DFT results

mBEEF gives MgV₂O₅ (magnesium vanadium oxide) [Cmcm] a calculated HOMO-LUMO gap of 1.261 eV.
HSE06 gives Cu₄Hg₂Si₂S₄TeSe₃ [P1] an E_f of -0.43 eV per atom.
PBEsol gives the (100) surface of La3Al2Sn2 [Immm] (8.8 Å film) an electronic density of states near the Fermi level (within about 0.2 eV) of 1.100 states/eV per atom.
MACE-MPA-0 (machine-learned potential) gives the Fe-Co-Ga compound FeCo₅Ga₆ [Immm] a Voigt–Reuss–Hill shear modulus of 77.59 GPa, a polycrystalline Young's modulus (Hill) of 202.1 GPa, a ν_H of 0.302, a polycrystalline longitudinal elastic wave velocity v_l of 5.555 km/s, a speed of sound (shear waves, polycrystal) of 2.957 km/s and a Debye temperature from elastic wave velocities of 429.8 K.
HSE06 gives the point defect Si(Al) (site 1 of 2) in Ti-Nb-Al compound TiNbAl₂ [I4̄m2] (sublattice concentration 1/18) an electronic density of states near the Fermi level (within about 0.4 eV) of 0.486 states/eV per atom.
HSE06 gives the point defect S(C) in LuB₂C [Pbam] (sublattice concentration 1/8) an electronic density of states near the Fermi level (within about 0.4 eV) of 0.165 states/eV per atom.
PBEsol predicts that AlB2-type BaGa₂ has an electronic density of states near the Fermi level (within about 0.2 eV) of 0.680 states/eV per atom and a ⟨v_F⟩ of 2.837 10⁵ m/s.
HSE06 predicts that ZnAs₂ (zinc arsenide) [Pna2₁] has a photon energy at which the absorption coefficient reaches 10 μm⁻¹ of 2.273 eV, a reflectance R at λ = 589 nm of 35.84 %, a refractive index at a wavelength of 589 nm of 3.981, an optical extinction coefficient at a wavelength of 589 nm of 0.096, a refractive index at a wavelength of 193 nm of 1.774 and an optical extinction coefficient at a wavelength of 193 nm of 2.629.